Within revTPSS, CdInSbSe in R3m is found to have a calculated energy gap of 0.00 eV. Within DFT (r2SCAN), ScGaCO in R-3m (on the lattice of ScAlCO) is found to have a mean distance to the closest neighbouring atom of 2.024 angstrom and a Ga-site bond length averaged over the 4 nearest neighbours of 1.992 angstrom. BaPbHgO<sub>2</sub>Br<sub>2</sub> in Cm was studied in DFT (PBEsol), where its Θ<sub>D</sub> (elastic) equals 164.4 K. Within DFT (PBEsol), NaAgCl2 in P-4m2 (remark: without LO-TO splitting) is found to have a top zone-centre optical mode of 210 1/cm.